Calculated properties

## α-SnO (space group P4/nmm)
the RPA on a reaction (on r2SCAN's orbitals, with some energies from r2SCAN+rVV10) results
remark: from its rivals
mean discharge potential against lithium with a lower cut-off of 1.5 V from the random-phase approximation (RPA): 1.99 V